Calculated properties

Nb2 S5 Se3 Ta2 (space group P3m1) (at 3 GPa) was studied in r²SCAN+rVV10, where its density of states within about 0.4 eV of the Fermi energy equals 0.478 states/eV per atom.